First-principles data

Mn_6 on Ru(0001) with 1 ML of H in fcc hollows, lowest form found, unreacted with the surface; r2SCAN+rVV10 (remark: this method missed its lab check; a larger cell may hold a lower, longer shape; rests on an intact structure that is metastable against reacting with the surface); island binding energy per atom with respect to well-separated adatoms (> 0 if bound) 0.40 eV; dissociation energy for loss of one atom as an isolated adatom 0.45 eV; per-atom atomisation energy of the adsorbed cluster into gas-phase atoms, leaving the clean slab 3.02 eV; fragmentation energy into adsorbed clusters of 4 and 2 atoms 0.73 eV; fragmentation energy into adsorbed clusters of 3 and 3 atoms 0.55 eV
Au_5 on a bare (110)-oriented rutile TiO2 substrate, lowest form found, unreacted with the surface; PBEsol (remark: the same calculation in r2SCAN+rVV10 missed its lab check; depends on the slab's thickness); island binding energy per atom with respect to well-separated adatoms (> 0 if bound) 1.63 eV; dissociation energy for loss of one atom as an isolated adatom 1.96 eV; energy per atom above the bulk-metal reference 1.28 eV; per-atom atomisation energy of the adsorbed cluster into gas-phase atoms, leaving the clean slab 2.46 eV; fragmentation energy into adsorbed clusters of 3 and 2 atoms 1.10 eV
a 6-atom Fe cluster on Ti(0001), lowest form found, unreacted with the surface; RPBE (remark: the same calculation in r2SCAN+rVV10 missed its lab check; a larger cell may hold a lower, longer shape; the slab's magnetism may be an artefact; its magnetic state differs between methods); island binding energy per atom with respect to well-separated adatoms (> 0 if bound) 0.19 eV; dissociation energy for loss of one atom as an isolated adatom 0.14 eV; energy per atom above the bulk-metal reference 0.22 eV; per-atom atomisation energy of the adsorbed cluster into gas-phase atoms, leaving the clean slab 4.04 eV; fragmentation energy into adsorbed clusters of 4 and 2 atoms 0.38 eV
supported Cu_6 cluster on bare GaAs(110), lowest form found, unreacted with the surface; HSE06+D3(BJ)//r2SCAN+rVV10 (remark: the same calculation in r2SCAN+rVV10 missed its lab check; an atom lies within the surface; the intact adatom is only metastable; a larger cell may hold a lower, longer shape; rests on an intact structure that is metastable against reacting with the surface); island binding energy per atom with respect to well-separated adatoms (> 0 if bound) 0.71 eV
a 2-atom Sn cluster on θ-TaN(0001), with a full layer of NH in the places of the next N, lowest form found, unreacted with the surface; PBEsol (remark: the same calculation in r2SCAN+rVV10 missed its lab check; an idealized termination); island binding energy per atom with respect to well-separated adatoms (> 0 if bound) -0.43 eV; dissociation energy for loss of one atom as an isolated adatom -0.85 eV
Mo 5-mer on clean Si(100) reconstructed p(2×2) with buckled dimers, lowest form found, unreacted with the surface; PBEsol (remark: the same calculation in r2SCAN+rVV10 missed its lab check; an atom lies within the surface; the intact adatom is only metastable; rests on an intact structure that is metastable against reacting with the surface); island binding energy per atom with respect to well-separated adatoms (> 0 if bound) 0.33 eV
3-atom rhenium cluster on oxygen-covered Mo(110) (1/2 monolayer, three-fold hollows, 2×1), lowest form found, including any reaction with the surface; PBEsol (remark: the same calculation in r2SCAN+rVV10 missed its lab check; it reacts with the surface, and a lower structure may well be missing); island binding energy per atom with respect to well-separated adatoms (> 0 if bound) 1.36 eV; energy per atom above the bulk-metal reference 1.73 eV; per-atom atomisation energy of the adsorbed cluster into gas-phase atoms, leaving the clean slab 7.06 eV
a 2-atom Rh cluster on TiN(111), with a full layer of F in the places of the next N, lowest form found, including any reaction with the surface; r2SCAN+rVV10 (remark: this method missed its lab check; it reacts with the surface, and a lower structure may well be missing; an idealized termination); island binding energy per atom with respect to well-separated adatoms (> 0 if bound) 0.75 eV
a 4-atom Pt cluster on W(110), with half a layer of O in threefold hollows (2×1), lowest form found, unreacted with the surface; r2SCAN+rVV10 (remark: this method missed its lab check; a larger cell may hold a lower, longer shape; rests on an intact structure that is metastable against reacting with the surface); island binding energy per atom with respect to well-separated adatoms (> 0 if bound) -0.32 eV; dissociation energy for loss of one atom as an isolated adatom -1.82 eV; energy per atom above the bulk-metal reference 0.63 eV; per-atom atomisation energy of the adsorbed cluster into gas-phase atoms, leaving the clean slab 5.48 eV; fragmentation energy into adsorbed clusters of 2 and 2 atoms -1.52 eV
3-atom Re nucleus on a Rh(111) substrate, lowest form found, unreacted with the surface; RPBE (remark: the same calculation in r2SCAN+rVV10 missed its lab check); island binding energy per atom with respect to well-separated adatoms (> 0 if bound) 0.78 eV; dissociation energy for loss of one atom as an isolated adatom 1.55 eV; energy per atom above the bulk-metal reference 1.67 eV; per-atom atomisation energy of the adsorbed cluster into gas-phase atoms, leaving the clean slab 5.37 eV
supported Ru_4 cluster on bare GaN(10-10), lowest form found, unreacted with the surface; r2SCAN+rVV10 (remark: this method missed its lab check; the intact adatom is only metastable; a larger cell may hold a lower, longer shape); island binding energy per atom with respect to well-separated adatoms (> 0 if bound) 1.38 eV; dissociation energy for loss of one atom as an isolated adatom 2.03 eV
Sn_3 on clean β-Si3N4(0001), lowest form found, unreacted with the surface; PBEsol (remark: the same calculation in r2SCAN+rVV10 missed its lab check; a cluster changed between flat and heaped in this method; the surface is metastable, as it has a lower form); island binding energy per atom with respect to well-separated adatoms (> 0 if bound) 0.39 eV; dissociation energy for loss of one atom as an isolated adatom 0.71 eV
Sb_n cluster (n = 2) adsorbed on a 1T-phase PtSe2 monolayer, lowest form found, unreacted with the surface; rev-vdW-DF2 (remark: the same calculation in r2SCAN+rVV10 missed its lab check; the intact adatom is only metastable); island binding energy per atom with respect to well-separated adatoms (> 0 if bound) 1.11 eV; dissociation energy for loss of one atom as an isolated adatom 2.22 eV
Ru 6-atom cluster on α-cristobalite SiO2(101) with 4.9 Cl per square nanometre, lowest form found, unreacted with the surface; HSE06+D3(BJ)//r2SCAN+rVV10 (remark: the same calculation in r2SCAN+rVV10 missed its lab check; may include a change of the surface itself; rests on an intact structure that is metastable against reacting with the surface); island binding energy per atom with respect to well-separated adatoms (> 0 if bound) 2.18 eV; per-atom atomisation energy of the adsorbed cluster into gas-phase atoms, leaving the clean slab 2.96 eV; fragmentation energy into adsorbed clusters of 4 and 2 atoms 5.08 eV
a 6-atom Ru cluster on hydroxylated monoclinic HfO2(-111), with 2.3 terminal OH and 2.3 bridging OH per nm², lowest form found, unreacted with the surface; r2SCAN+rVV10 (remark: this method missed its lab check; the intact adatom is only metastable; rests on an intact structure that is metastable against reacting with the surface); island binding energy per atom with respect to well-separated adatoms (> 0 if bound) 1.48 eV; dissociation energy for loss of one atom as an isolated adatom 2.48 eV
supported Al_3 cluster on bare RuAl(110), lowest form found, unreacted with the surface; r2SCAN+rVV10 (remark: this method missed its lab check; the program warned about an electronic state; the slab's magnetism may be an artefact); island binding energy per atom with respect to well-separated adatoms (> 0 if bound) 0.04 eV; dissociation energy for loss of one atom as an isolated adatom 0.06 eV; energy per atom above the bulk-metal reference -0.84 eV; per-atom atomisation energy of the adsorbed cluster into gas-phase atoms, leaving the clean slab 4.58 eV